Simulation summary

crystal & space group & system & theory & remark & result \\
\hline
Ga$_{4}$SbP$_{3}$ & No. 186 & - & DFT-PBEsol & - & volume 21.9 Å³ per atom \\
WTi5C4Si2 & P3m1 & neutral Si vacancy (next to 3 Ti and 3 W), 48-atom cell & GAM & - & density of states within about 0.4 eV of the Fermi level 0.351 states/eV per atom \\
TaWS$_{4}$ & No. 187 & neutral S vacancy (VS) (next to 3 Ta), 24-atom simulation cell, with respect to the elemental phases & rev-vdW-DF2 & - & defect formation energy 3.08 eV \\
NiBi$_{2}$O$_{6}$ & No. 136 & - & PBEsol+SOC & doubtful & net moment 0.14 μB per atom \\